First-principles data

monoclinic Sr2Pt2In (#15), relaxed using the r2SCAN functional, b the shortest axis and a the longest | LAK + Boltzmann transport with a constant mean free path (remark: not checked against measurements) | transverse orbital magnetoresistance Δρ/ρ (averaged over three axes, with field times mean free path at 100 T nm): 3.2 % | transverse orbital magnetoresistance Δρ/ρ (averaged over three axes, with field times mean free path at 1000 T nm): 68 % | longitudinal orbital magnetoresistance Δρ/ρ (averaged over three axes, with field times mean free path at 100 T nm): 1.5 % | longitudinal orbital magnetoresistance Δρ/ρ (averaged over three axes, with field times mean free path at 1000 T nm): 32 %
SrNi3Ge2 (P63/mmc), r2SCAN structure | HSE06 + Boltzmann transport with a constant mean free path (remark: not checked against measurements) | transverse orbital magnetoresistance Δρ/ρ (averaged over three axes, with field times mean free path at 100 T nm): 2.3 % | transverse orbital magnetoresistance Δρ/ρ (averaged over three axes, with field times mean free path at 1000 T nm): 46 % | longitudinal orbital magnetoresistance Δρ/ρ (averaged over three axes, with field times mean free path at 100 T nm): 1.5 % | longitudinal orbital magnetoresistance Δρ/ρ (averaged over three axes, with field times mean free path at 1000 T nm): 10 %
tetragonal SrRu2As2 (#139), structure optimized with r2SCAN | r²SCAN+SOC + Boltzmann transport with a constant mean free path (remark: not checked against measurements) | transverse orbital magnetoresistance Δρ/ρ (averaged over three axes, with field times mean free path at 100 T nm): 0.42 % | transverse orbital magnetoresistance Δρ/ρ (averaged over three axes, with field times mean free path at 1000 T nm): 18 % | longitudinal orbital magnetoresistance Δρ/ρ (averaged over three axes, with field times mean free path at 100 T nm): 0.071 % | longitudinal orbital magnetoresistance Δρ/ρ (averaged over three axes, with field times mean free path at 1000 T nm): 2.1 %
polarite (PdBi), r2SCAN cell and atomic positions, with c > a > b | PBEsol + Boltzmann transport with a constant mean free path (remark: not checked against measurements) | transverse orbital magnetoresistance Δρ/ρ (averaged over three axes, with field times mean free path at 100 T nm): 2.6 % | transverse orbital magnetoresistance Δρ/ρ (averaged over three axes, with field times mean free path at 1000 T nm): 54 % | longitudinal orbital magnetoresistance Δρ/ρ (averaged over three axes, with field times mean free path at 100 T nm): 1.1 % | longitudinal orbital magnetoresistance Δρ/ρ (averaged over three axes, with field times mean free path at 1000 T nm): 17 %